Within DFT (PBE), VCoSi in F-43m (-3% biaxial strain in the (001) plane) is found to have a m$_e$* of 0.24 mₑ.
CdSc2S4 in Aem2 was studied in DFT-LDA, where its m$_e$* equals 1.25 mₑ.